According to ωB97M-V/C-PCM//B3LYP-D4, aqueous Si-O scission with the HF/H3O⁺ pair as the etchant (Si(OH)3-OSi(OH)3 cluster for SiO2) (associative route in 1 M pre-associated etchant with 3 extra explicit solvent waters) (remark: this method missed its lab check) has a free energy of the pre-reaction complex with respect to the isolated reactants at 25 °C of 12.5 kJ mol⁻¹, a Gibbs free energy of the first transition state (Si-F bond formation and 2 H transfers) relative to the separated reactants at 25 °C of 54.9 kJ mol⁻¹, a Gibbs energy change from the separated reactants to the first intermediate (adduct) at 25 °C of 8.2 kJ mol⁻¹, a Gibbs energy ΔG at 25 °C of transition state 2 (2 hydrogen transfers) referenced to infinitely separated reactants of 44.8 kJ mol⁻¹, a ΔG(IM2) relative to isolated reactants (adduct, T = 25 °C) of 23.9 kJ mol⁻¹ and a ΔG‡ for H transfer via TS3 measured from the separated reactants at 25 °C of 31.0 kJ mol⁻¹.

At the PBE0-D3(BJ)/SMD//B3LYP-D4 level, the aqueous cleavage of the B-O bond of B(OH)2-OPO(OH)2 (a cluster model of borophosphosilicate glass) by OH⁻ (explicit solvation by 3 further H2O, 1 mol dm⁻³ etchant, by an associative mechanism) (remark: this method missed its lab check) shows a free energy of the pre-reaction complex with respect to the isolated reactants at 25 °C of -89.8 kJ mol⁻¹, a ΔG‡(TS1) vs. separated reactants (B–O formation, 25 °C) of -56.6 kJ mol⁻¹, a Gibbs energy change from the separated reactants to the first intermediate (adduct) at 25 °C of -72.0 kJ mol⁻¹, a ΔG(IM2) relative to isolated reactants (adduct, T = 25 °C) of -76.9 kJ mol⁻¹, a Gibbs free energy of TS3 (B-O bond cleavage) relative to the separated reactants at 25 °C of -59.3 kJ mol⁻¹ and a Gibbs free energy of the product complex relative to the separated reactants at 25 °C of -102.7 kJ mol⁻¹.

According to r2SCAN-D4/SMD//B3LYP-D4, Si-O bond breaking by F⁻(aq) in a cluster model of hydrogen silsesquioxane (SiH2(OSiH3)-OSiH3) (explicit solvation by 3 further H2O, 1 mol dm⁻³ etchant, by an associative mechanism) (remark: this method missed its lab check) has a free energy of the pre-reaction complex with respect to the isolated reactants at 25 °C of 42.3 kJ mol⁻¹, a relative Gibbs energy of the intermediate adduct (25 °C, separated reactants taken as zero) of 20.4 kJ mol⁻¹ and a Gibbs free energy of the product complex relative to the separated reactants at 25 °C of 32.8 kJ mol⁻¹.

At the PBE0-D3(BJ)/SMD//B3LYP-D4 level, the aqueous oxidation of the Si-Si bond of SiH(GeH3)(SiH3)-SiH3 (a cluster model of SiGe) by peracetic acid (concerted oxidation with 3 additional explicit waters, etchant concentration 1 mol L⁻¹) (remark: this method missed its lab check) shows a free energy of the pre-reaction complex with respect to the isolated reactants at 25 °C of 21.7 kJ mol⁻¹, a Gibbs energy of the transition state relative to the separated reactants (2 Si-O bonds form, Si-Si breaks, O-O breaks and 4 H transfers, 25 °C) of 100.7 kJ/mol and a Gibbs free energy of the product complex relative to the separated reactants at 25 °C of -431.6 kJ mol⁻¹.

At the ωB97M-V/C-PCM//B3LYP-D4 level, the H3PO4-facilitated splitting of the Si–N linkage of Si(NH2)2(OH)-NHSiH3 (a molecular model of silicon nitride) by water in aqueous media (explicit solvation by 3 further H2O, 1 mol dm⁻³ etchant, by an associative mechanism) (remark: this method missed its lab check) shows a free energy of the pre-reaction complex with respect to the isolated reactants at 25 °C of -1.6 kJ mol⁻¹, a Gibbs energy change from the separated reactants to the first intermediate (adduct) at 25 °C of -36.4 kJ mol⁻¹, a Gibbs energy ΔG at 25 °C of transition state 2 (2 hydrogen transfers) referenced to infinitely separated reactants of -16.0 kJ mol⁻¹, a ΔG(IM2) relative to isolated reactants (adduct, T = 25 °C) of -49.8 kJ mol⁻¹, a free energy of the Si–O bond-forming transition state TS3 relative to the isolated reactants at 25 °C of -18.3 kJ mol⁻¹ and a free energy of adduct intermediate IM3 with respect to the isolated reactants at 25 °C of -28.7 kJ mol⁻¹.

According to ωB97M-V/C-PCM//B3LYP-D4, water-induced Si–O bond rupture in a low-κ organosilicate modeled as a Si(CH3)2(OH)-OSiH3 cluster in aqueous solution (associative reaction in pure water with 3 more waters included explicitly) (remark: this method missed its lab check) has a free energy of the pre-reaction complex with respect to the isolated reactants at 25 °C of 19.4 kJ mol⁻¹, a relative Gibbs energy of the intermediate adduct (25 °C, separated reactants taken as zero) of 132.5 kJ mol⁻¹ and a Gibbs free energy of the product complex relative to the separated reactants at 25 °C of 28.3 kJ mol⁻¹.

At the r2SCAN-D4/SMD//B3LYP-D4 level, In–As oxidation by H2O2(aq) in InAs modeled as the InCl2(H2O)-AsH2 cluster (stepwise oxidation mechanism, 3 additional explicit waters, etchant concentration 1 mol/L) (remark: this method missed its lab check; includes the metal's uptake of water; the metal may hold too few waters) shows a free energy of the pre-reaction complex with respect to the isolated reactants at 25 °C of 8.3 kJ mol⁻¹, a Gibbs energy of the first transition state relative to the separated reactants (As-O forms, O-O breaks and 3 H transfers, 25 °C) of 55.2 kJ/mol, a Gibbs energy of the intermediate relative to the separated reactants (with the bond whole and no new group other than water on the metal after the oxidant has split, 25 °C) of -256.7 kJ/mol and a Gibbs free energy of the product complex relative to the separated reactants at 25 °C of -264.6 kJ mol⁻¹.

At the r2SCAN-D4/SMD//B3LYP-D4 level, Si-O bond cleavage in Si(OH)3-OH by HCl in aqueous solution (associative route in 1 M pre-associated etchant with 3 extra explicit solvent waters) (remark: this method missed its lab check) shows a free energy of the pre-reaction complex with respect to the isolated reactants at 25 °C of 9.8 kJ mol⁻¹, a Gibbs free energy of the first transition state (Si-Cl bond formation and 2 H transfers) relative to the separated reactants at 25 °C of 57.4 kJ mol⁻¹, a relative Gibbs energy of the intermediate adduct (25 °C, separated reactants taken as zero) of 57.1 kJ mol⁻¹, a Gibbs free energy change ΔG on going from the separated reactants to the second TS (Si–O scission) at 25 °C of 80.1 kJ mol⁻¹ and a Gibbs free energy of the product complex relative to the separated reactants at 25 °C of 43.5 kJ mol⁻¹.

At the ωB97M-V/SMD//B3LYP-D4 level, the aqueous cleavage of the Si-H bond of Si(OSiH3)3-H (a cluster model of silicon's native oxide) by water (helped by NH3) (3 further explicit waters, etchant at 1 mol/L, associative path) (remark: this method missed its lab check) shows a free energy of the pre-reaction complex with respect to the isolated reactants at 25 °C of 38.2 kJ mol⁻¹, a G(TS1) − G(separated reactants) for Si–O bond formation with H transfer at 25 °C of 58.1 kJ mol⁻¹, a relative Gibbs energy of the intermediate adduct (25 °C, separated reactants taken as zero) of 38.6 kJ mol⁻¹, a Gibbs free energy of TS2 (Si–H bond cleavage with H transfer) relative to the separated reactants at 25 °C of 82.2 kJ mol⁻¹ and a Gibbs free energy of the product complex relative to the separated reactants at 25 °C of -59.0 kJ mol⁻¹.

According to DLPNO-CCSD(T)/CBS//B3LYP-D4 plus ωB97M-V/SMD solvation, the aqueous-phase attack of the HF2⁻ ion that cleaves the Si–N bond of Si(NH2)3-N(SiH3)2 (a cluster representing silicon nitride) (explicit solvation by 3 further H2O, 1 mol dm⁻³ etchant, by an associative mechanism) (remark: this method missed its lab check) has a free energy of the pre-reaction complex with respect to the isolated reactants at 25 °C of 30.6 kJ mol⁻¹, a ΔG‡(TS1) vs. separated reactants (Si–F formation, 25 °C) of 46.9 kJ mol⁻¹, a relative Gibbs energy of the intermediate adduct (25 °C, separated reactants taken as zero) of -7.7 kJ mol⁻¹, a Gibbs free energy of TS2 (Si–N bond cleavage with H transfer) relative to the separated reactants at 25 °C of 80.1 kJ mol⁻¹ and a Gibbs free energy of the product complex relative to the separated reactants at 25 °C of -30.3 kJ mol⁻¹.

At the PBE0-D3(BJ)/SMD//B3LYP-D4 level, HF attack on a Zr(OH)2F-OZr(OH)3 cluster representing ZrO2 with Zr–O bond rupture in aqueous medium (3 extra explicit H2O, [etchant] = 1 M, incoming ligand coordinates to the metal first) (remark: this method missed its lab check; includes the metal's uptake of water; the metal may hold too few waters; forms with a further bridge, which can be much lower, were left out) shows a free energy of the pre-reaction complex with respect to the isolated reactants at 25 °C of -51.0 kJ mol⁻¹, a G(TS1) − G(separated reactants) for Zr–F bond formation with H transfer at 25 °C of -14.2 kJ mol⁻¹, an intermediate free energy referenced to the free reactants (bond not yet broken, entering group other than water bonded to the metal, 25 °C) of -65.8 kJ mol⁻¹, a Gibbs free energy change ΔG on going from the separated reactants to the second TS (Zr–O scission) at 25 °C of -57.8 kJ mol⁻¹ and a Gibbs free energy of the product complex relative to the separated reactants at 25 °C of -75.1 kJ mol⁻¹.

At the LC-ωPBE-D3(BJ)/SMD//B3LYP-D4 level, HBr attack on a Ga(OH)2(H2O)-AsH2 cluster representing GaAs with Ga–As bond rupture in aqueous medium (3 additional explicit water molecules, 1 M preassociated etchant, incoming ligand binds to the metal first) (remark: this method missed its lab check; includes the metal's uptake of water; the metal may hold too few waters) shows a free energy of the pre-reaction complex with respect to the isolated reactants at 25 °C of -23.1 kJ mol⁻¹, a ΔG‡(TS1) vs. separated reactants (Ga–Br formation, 25 °C) of -9.4 kJ mol⁻¹, a Gibbs energy change at 25 °C from the separated reactants to the first intermediate (bond uncleaved, metal bearing a new group other than water) of -46.8 kJ mol⁻¹, a G(TS2) − G(separated reactants) for H transfer at 25 °C of 18.5 kJ mol⁻¹, a ΔG of the second intermediate vs. separated reactants (bond intact, new ligand other than H2O on the metal, 25 °C) of -21.6 kJ mol⁻¹ and a Gibbs free energy of the product complex relative to the separated reactants at 25 °C of -34.2 kJ mol⁻¹.

At the ωB97M-V/C-PCM//B3LYP-D4 level, the aqueous cleavage of the Hf-O bond of Hf(OH)3-OZr(OH)3 (a cluster model of doped or mixed HfO2) by H3PO4 (3 extra explicit H2O, [etchant] = 1 M, incoming ligand coordinates to the metal first) (remark: this method missed its lab check; includes the metal's uptake of water; the metal may hold too few waters; forms with a further bridge, which can be much lower, were left out) shows a free energy of the pre-reaction complex with respect to the isolated reactants at 25 °C of -68.9 kJ mol⁻¹, a ΔG‡(TS1) vs. separated reactants (Hf–O formation, 25 °C) of -81.7 kJ mol⁻¹, a Gibbs energy change at 25 °C from the separated reactants to the first intermediate (bond uncleaved, metal bearing a new group other than water) of -137.7 kJ mol⁻¹, a G(TS2) − G(separated reactants) for H transfer at 25 °C of -119.6 kJ mol⁻¹, a ΔG of the second intermediate vs. separated reactants (bond intact, new ligand other than H2O on the metal, 25 °C) of -145.3 kJ mol⁻¹ and a free energy of the Hf–O bond-forming transition state TS3 relative to the isolated reactants at 25 °C of -150.6 kJ mol⁻¹.

At the LC-ωPBE-D3(BJ)/SMD//B3LYP-D4 level, Si–C bond cleavage in the SiC or SiCO cluster model Si(CH2SiH3)2F-CH2SiH3 by HF2⁻ in aqueous solution (3 additional explicit water molecules, 1 M etchant, direct pathway without adduct formation) (remark: this method missed its lab check) shows a free energy of the pre-reaction complex with respect to the isolated reactants at 25 °C of 28.7 kJ mol⁻¹, a Gibbs energy of the transition state relative to the separated reactants (Si-F forms, Si-C breaks and H transfer, 25 °C) of 164.6 kJ/mol and a Gibbs free energy of the product complex relative to the separated reactants at 25 °C of -53.5 kJ mol⁻¹.

At the r2SCAN-D4/SMD//B3LYP-D4 level, the hydrolytic cleavage of Ge–H by liquid water in the Ge(GeH3)2(SiH3)–H cluster representing SiGe (in neat water with 3 additional explicit waters, direct route without adduct formation) (remark: this method missed its lab check) shows a free energy of the pre-reaction complex with respect to the isolated reactants at 25 °C of 21.6 kJ mol⁻¹, a free energy barrier measured from the isolated reactants at 25 °C for forming Ge–O and breaking Ge–H with 4 H transfers of 176.1 kJ mol⁻¹ and a Gibbs free energy of the product complex relative to the separated reactants at 25 °C of 22.0 kJ mol⁻¹.

According to r2SCAN-D4/SMD//B3LYP-D4, Ge-O bond cleavage in Ge(OH)3-OH by HCl in aqueous solution (associative route in 1 M pre-associated etchant with 3 extra explicit solvent waters) (remark: this method missed its lab check) has a free energy of the pre-reaction complex with respect to the isolated reactants at 25 °C of 7.7 kJ mol⁻¹, a ΔG‡(TS1) vs. separated reactants (Ge–Cl formation, 25 °C) of 22.5 kJ mol⁻¹, a Gibbs energy change from the separated reactants to the first intermediate (adduct) at 25 °C of 13.4 kJ mol⁻¹, a ΔG(IM2) relative to isolated reactants (adduct, T = 25 °C) of 5.1 kJ mol⁻¹, a Gibbs free energy of TS3 (Ge-O bond cleavage) relative to the separated reactants at 25 °C of 24.7 kJ mol⁻¹ and a Gibbs free energy of the product complex relative to the separated reactants at 25 °C of 7.0 kJ mol⁻¹.

According to r2SCAN-D4/SMD//B3LYP-D4, HCl attack on an Al(OH)2(H2O)-NHAl(OH)2(H2O) cluster representing AlN with Al–N bond rupture in aqueous medium (3 additional explicit water molecules, 1 M preassociated etchant, incoming ligand binds to the metal first) (remark: this method missed its lab check; includes the metal's uptake of water; the metal may hold too few waters; forms with a further bridge, which can be much lower, were left out) has a free energy of the pre-reaction complex with respect to the isolated reactants at 25 °C of -37.4 kJ mol⁻¹, a ΔG‡(TS1) vs. separated reactants (Al–Cl formation, 25 °C) of -12.3 kJ mol⁻¹, an intermediate free energy referenced to the free reactants (bond not yet broken, entering group other than water bonded to the metal, 25 °C) of -17.5 kJ mol⁻¹, a Gibbs free energy change ΔG on going from the separated reactants to the second TS (Al–N scission) at 25 °C of 18.2 kJ mol⁻¹ and a Gibbs free energy of the product complex relative to the separated reactants at 25 °C of -63.6 kJ mol⁻¹.

At the ωB97M-V/C-PCM//B3LYP-D4 level, the aqueous cleavage of the Si-Si bond of Si(OSiH3)2(SiH3)-SiH3 (a cluster model of silicon under its native oxide) by water (in neat water with 3 additional explicit waters, direct route without adduct formation) (remark: this method missed its lab check) shows a free energy of the pre-reaction complex with respect to the isolated reactants at 25 °C of 35.0 kJ mol⁻¹, a first-step activation free energy measured from the separated reactants (Si–O formation with Si–Si scission and H transfer, 25 °C) of 101.5 kJ mol⁻¹, an intermediate free energy referenced to the free reactants (bond broken, entering group bonded to the centre, 25 °C) of 82.6 kJ mol⁻¹, a Gibbs energy ΔG at 25 °C of transition state 2 (3 hydrogen transfers) referenced to infinitely separated reactants of 86.8 kJ mol⁻¹ and a Gibbs free energy of the product complex relative to the separated reactants at 25 °C of -98.3 kJ mol⁻¹.

At the ωB97M-V/C-PCM//B3LYP-D4 level, the aqueous-phase attack of the OH⁻ ion that cleaves the Si–N bond of Si(NHSiH3)2F-NHSiH3 (a cluster representing silicon nitride) (explicit solvation by 3 further H2O, 1 mol dm⁻³ etchant, by an associative mechanism) (remark: this method missed its lab check) shows a free energy of the pre-reaction complex with respect to the isolated reactants at 25 °C of 27.8 kJ mol⁻¹, a G(TS1) − G(separated reactants) for Si–O bond formation with H transfer at 25 °C of 48.0 kJ mol⁻¹, a Gibbs energy change from the separated reactants to the first intermediate (adduct) at 25 °C of -18.0 kJ mol⁻¹, a ΔG(IM2) relative to isolated reactants (adduct, T = 25 °C) of 18.4 kJ mol⁻¹, a ΔG(isolated reactants → TS3) at 25 °C with Si-N bond breaking and H transfer in TS3 of 21.1 kJ mol⁻¹ and a Gibbs free energy of the product complex relative to the separated reactants at 25 °C of -35.1 kJ mol⁻¹.

At the r2SCAN-D4/SMD//B3LYP-D4 level, the Si(OH)-Si + OH⁻ reaction in water (Si-Si dimer bond cleavage, H-capped nine-atom Si(100) cage model of silicon) (3 additional explicit water molecules, 1 M etchant, direct pathway without adduct formation) (remark: this method missed its lab check) shows a free energy of the pre-reaction complex with respect to the isolated reactants at 25 °C of -24.9 kJ mol⁻¹, a relative Gibbs free energy of TS1 (Si-O bond making, Si-Si bond breaking, 25 °C, separated reactants = 0) of 41.7 kJ mol⁻¹, an intermediate free energy referenced to the free reactants (bond broken, entering group bonded to the centre, 25 °C) of -35.2 kJ mol⁻¹, a G(TS2) − G(separated reactants) for H transfer at 25 °C of -31.4 kJ mol⁻¹ and a Gibbs free energy of the product complex relative to the separated reactants at 25 °C of -96.0 kJ mol⁻¹.

At the LC-ωPBE-D3(BJ)/SMD//B3LYP-D4 level, the aqueous cleavage of the Si-O bond of Si(CH3)2-O in the ring Si(CH3)2O(SiH2O)2 (a cluster model of a low-k organosilicate) by HF (explicit solvation by 3 further H2O, 1 mol dm⁻³ etchant, by an associative mechanism) (remark: this method missed its lab check) shows a free energy of the pre-reaction complex with respect to the isolated reactants at 25 °C of 29.5 kJ mol⁻¹, a relative Gibbs energy of the intermediate adduct (25 °C, separated reactants taken as zero) of 92.3 kJ mol⁻¹ and a Gibbs free energy of the product complex relative to the separated reactants at 25 °C of 9.6 kJ mol⁻¹.

According to PBE0-D3(BJ)/SMD//B3LYP-D4, the aqueous cleavage of the Si-Si bond of Si(AsH2)(SiH3)(OH)-SiH3 (a cluster model of silicon with arsenic) by OH⁻ (3 further explicit waters, etchant at 1 mol/L, associative path) (remark: this method missed its lab check) has a free energy of the pre-reaction complex with respect to the isolated reactants at 25 °C of -15.7 kJ mol⁻¹, a ΔG‡(TS1) vs. separated reactants (Si–O formation, 25 °C) of 45.6 kJ mol⁻¹, a Gibbs energy change from the separated reactants to the first intermediate (adduct) at 25 °C of 8.3 kJ mol⁻¹, a Gibbs free energy of TS2 (Si–Si bond cleavage) relative to the separated reactants at 25 °C of 32.8 kJ mol⁻¹, a ΔG of the second intermediate vs. separated reactants (bond broken, new group bound to the center, 25 °C) of 6.4 kJ mol⁻¹ and a ΔG‡ for H transfer via TS3 measured from the separated reactants at 25 °C of 2.6 kJ mol⁻¹.

At the r2SCAN-D4/SMD//B3LYP-D4 level, the aqueous cleavage of the Hf-O bond of HfF3-OSi(OH)3 (a cluster model of a silicate of Hf) by acid hydrolysis with H3O⁺ (3 further explicit waters, etchant at 1 mol/L, hydrolysis) (remark: this method missed its lab check; includes the metal's uptake of water; the metal may hold too few waters; forms with a further bridge, which can be much lower, were left out) shows a free energy of the pre-reaction complex with respect to the isolated reactants at 25 °C of -56.6 kJ mol⁻¹, a G(TS) − ΣG(isolated reactants) for Hf–O bond cleavage at 25 °C of -24.8 kJ mol⁻¹ and a Gibbs free energy of the product complex relative to the separated reactants at 25 °C of -58.3 kJ mol⁻¹.

At the ωB97M-V/C-PCM//B3LYP-D4 level, the aqueous cleavage of the Ga-O bond of Ga(OH)2(H2O)-OGa(OH)2(H2O) (a cluster model of Ga2O3) by F⁻ (3 further explicit waters, etchant at 1 mol/L, a path on which the metal first binds the new group) (remark: this method missed its lab check; includes the metal's uptake of water; the metal may hold too few waters; forms with a further bridge, which can be much lower, were left out) shows a free energy of the pre-reaction complex with respect to the isolated reactants at 25 °C of -17.3 kJ mol⁻¹, a ΔG‡(TS1) vs. separated reactants (Ga–F formation, 25 °C) of 7.6 kJ mol⁻¹, an intermediate free energy referenced to the free reactants (bond not yet broken, entering group other than water bonded to the metal, 25 °C) of -40.1 kJ mol⁻¹, a Gibbs free energy change ΔG on going from the separated reactants to the second TS (Ga–O scission) at 25 °C of -18.5 kJ mol⁻¹ and a Gibbs free energy of the product complex relative to the separated reactants at 25 °C of -25.1 kJ mol⁻¹.

At the r2SCAN-D4/SMD//B3LYP-D4 level, ethylenediamine-promoted hydrolytic cleavage of the Si–N bond of Si(NH2)3-NH2 (a cluster representing silicon nitride) in water (explicit solvation by 3 further H2O, 1 mol dm⁻³ etchant, by an associative mechanism) (remark: this method missed its lab check) shows a free energy of the pre-reaction complex with respect to the isolated reactants at 25 °C of 8.6 kJ mol⁻¹, a G(TS1) − G(separated reactants) for Si–O bond formation with H transfer at 25 °C of 43.6 kJ mol⁻¹, a Gibbs energy change from the separated reactants to the first intermediate (adduct) at 25 °C of 45.7 kJ mol⁻¹, a G(TS2) − G(separated reactants) for H transfer at 25 °C of 40.0 kJ mol⁻¹, a ΔG(IM2) relative to isolated reactants (adduct, T = 25 °C) of 0.9 kJ mol⁻¹ and a Gibbs free energy of TS3 (Si-N bond cleavage) relative to the separated reactants at 25 °C of 6.7 kJ mol⁻¹.

At the ωB97M-V/C-PCM//B3LYP-D4 level, aqueous acid attack by H3O⁺ on cluster-modeled Y2O3 (Y(OH)F(H2O)-OY(OH)2(H2O)) with hydrolytic Y-O bond rupture (1 M etchant, +3 explicit H2O, hydrolytic cleavage) (remark: this method missed its lab check; includes the metal's uptake of water; the metal may hold too few waters; forms with a further bridge, which can be much lower, were left out) shows a free energy of the pre-reaction complex with respect to the isolated reactants at 25 °C of -138.8 kJ mol⁻¹, a G(TS) − ΣG(isolated reactants) for Y–O bond cleavage at 25 °C of -85.1 kJ mol⁻¹ and a Gibbs free energy of the product complex relative to the separated reactants at 25 °C of -92.7 kJ mol⁻¹.

At the ωB97M-V/C-PCM//B3LYP-D4 level, the aqueous cleavage of the Si-O bond of Si(CH2SiH3)(OH)2-OSiH3 (a cluster model of a low-k film or a silane's monolayer) by acid hydrolysis with H3O⁺ (explicit solvation by 3 further H2O, 1 mol dm⁻³ etchant, by an associative mechanism) (remark: this method missed its lab check; probably too high, as the hydronium must stay beside the bond) shows a free energy of the pre-reaction complex with respect to the isolated reactants at 25 °C of 32.4 kJ mol⁻¹, a G(TS1) − G(separated reactants) for Si–O bond formation with H transfer at 25 °C of 99.6 kJ mol⁻¹, a relative Gibbs energy of the intermediate adduct (25 °C, separated reactants taken as zero) of 80.1 kJ mol⁻¹, a Gibbs free energy of TS2 (Si–O bond cleavage with H transfer) relative to the separated reactants at 25 °C of 90.6 kJ mol⁻¹ and a Gibbs free energy of the product complex relative to the separated reactants at 25 °C of 54.3 kJ mol⁻¹.

At the r2SCAN-D4/SMD//B3LYP-D4 level, Si-N bond scission by aqueous NH3 in SiF3-NHSiH3 (a model cluster for Si3N4) (explicit solvation by 3 further H2O, 1 mol dm⁻³ etchant, by an associative mechanism) (remark: this method missed its lab check) shows a free energy of the pre-reaction complex with respect to the isolated reactants at 25 °C of 35.1 kJ mol⁻¹, a Gibbs energy change from the separated reactants to the first intermediate (adduct) at 25 °C of -39.6 kJ mol⁻¹, a G(TS2) − G(separated reactants) for H transfer at 25 °C of -7.9 kJ mol⁻¹, a ΔG(IM2) relative to isolated reactants (adduct, T = 25 °C) of -23.2 kJ mol⁻¹, a free energy of the Si–N bond-forming transition state TS3 relative to the isolated reactants at 25 °C of 13.5 kJ mol⁻¹ and a free energy of adduct intermediate IM3 with respect to the isolated reactants at 25 °C of -40.4 kJ mol⁻¹.

At the PBE0-D3(BJ)/SMD//B3LYP-D4 level, the aqueous cleavage of the Si-N bond of Si(NH2)2-NH in the ring Si(NH2)2NH(SiH2NH) (a cluster model of silicon nitride) by F⁻ (3 further explicit waters, etchant at 1 mol/L, associative path) (remark: this method missed its lab check) shows a free energy of the pre-reaction complex with respect to the isolated reactants at 25 °C of 27.8 kJ mol⁻¹, a ΔG‡(TS1) vs. separated reactants (Si–F formation, 25 °C) of 57.3 kJ mol⁻¹, a Gibbs energy change from the separated reactants to the first intermediate (adduct) at 25 °C of 20.1 kJ mol⁻¹, a G(TS2) − G(separated reactants) for H transfer at 25 °C of 25.2 kJ mol⁻¹, a ΔG(IM2) relative to isolated reactants (adduct, T = 25 °C) of 20.5 kJ mol⁻¹ and a Gibbs free energy of the product complex relative to the separated reactants at 25 °C of -51.0 kJ mol⁻¹.

According to LC-ωPBE-D3(BJ)/SMD//B3LYP-D4, the aqueous cleavage of the Sn-O bond of Sn(OH)3-OIn(OH)2(H2O) (a cluster model of an oxide of In, Ga, Zn or Sn, such as IGZO or ITO) by oxalic acid (3 extra explicit H2O, [etchant] = 1 M, incoming ligand coordinates to the metal first) (remark: this method missed its lab check; includes the metal's uptake of water; the metal may hold too few waters; forms with a further bridge, which can be much lower, were left out) has a free energy of the pre-reaction complex with respect to the isolated reactants at 25 °C of -26.2 kJ mol⁻¹, an intermediate free energy referenced to the free reactants (bond not yet broken, entering group other than water bonded to the metal, 25 °C) of -71.4 kJ mol⁻¹, a Gibbs free energy change ΔG on going from the separated reactants to the second TS (Sn–O scission) at 25 °C of -0.6 kJ mol⁻¹ and a Gibbs free energy of the product complex relative to the separated reactants at 25 °C of -15.5 kJ mol⁻¹.

According to LC-ωPBE-D3(BJ)/SMD//B3LYP-D4, the breaking of the germanium–germanium bond in GeH(GeH3)(SiH3)-GeH3 (a molecular model of SiGe) by reaction with liquid water (in neat water with 3 additional explicit waters, direct route without adduct formation) (remark: this method missed its lab check) has a free energy of the pre-reaction complex with respect to the isolated reactants at 25 °C of 17.7 kJ mol⁻¹, a Gibbs energy of the first transition state relative to the separated reactants (2 Ge-O bonds form and Ge-Ge breaks, 25 °C) of 188.7 kJ/mol, an intermediate free energy referenced to the free reactants (bond broken, entering group bonded to the centre, 25 °C) of 185.1 kJ mol⁻¹ and a Gibbs free energy of the product complex relative to the separated reactants at 25 °C of 45.3 kJ mol⁻¹.

According to ωB97M-V/C-PCM//B3LYP-D4, the Si-Si bond-breaking attack of OH⁻(aq) on the SiH2(OH)-SiF3 cluster model of silicon (explicit solvation by 3 further H2O, 1 mol dm⁻³ etchant, by an associative mechanism) (remark: this method missed its lab check) has a free energy of the pre-reaction complex with respect to the isolated reactants at 25 °C of -25.2 kJ mol⁻¹, a Gibbs free energy of the first transition state (Si-O bond formation and 2 H transfers) relative to the separated reactants at 25 °C of 13.3 kJ mol⁻¹, a Gibbs energy change from the separated reactants to the first intermediate (adduct) at 25 °C of -38.5 kJ mol⁻¹, a Gibbs free energy of TS2 (Si–Si bond cleavage) relative to the separated reactants at 25 °C of -35.1 kJ mol⁻¹, a ΔG of the second intermediate vs. separated reactants (bond broken, new group bound to the center, 25 °C) of -77.3 kJ mol⁻¹ and a Gibbs energy of the third transition state relative to the separated reactants (2 Si-O bonds form and H transfer, 25 °C) of -24.5 kJ/mol.